Simulation summary

| compound | symmetry | method | mean Bader basin volume (La) [Å³] | mean Bader basin volume (Co) [Å³] | mean Bader basin volume (Ge) [Å³] |
|---|---|---|---|---|---|
| La2Co3Ge | R-3m | r2SCAN | 20.6 | 16.3 | 21.1 |